Simulation summary

Ag₂AuC₃Ni₉ in No. 164 was studied in r²SCAN, where its net magnetization equals 0.19 Bohr magnetons per atom. Within HSE, a neutral Mn-on-Zn antisite in Zr2MnZn in P4/mmm (32-atom cell) is found to have a density of states within about 0.4 eV of the Fermi energy of 0.576 states/eV per atom. Within LDA, Ag₇Al₃Ca₂ in No. 10 is found to have a density of states within about 0.4 eV of the Fermi energy of 0.407 states/eV per atom. A neutral S monovacancy (4-fold site) in Fe₂S₃Tl in No. 63 (24-atom cell) was studied in PBEsol+DMFT, where its max. long-lived d moment (PM state) equals 2.280 μ_B and its largest unscreened (instantaneous) d-shell local moment equals 2.671 μ_B.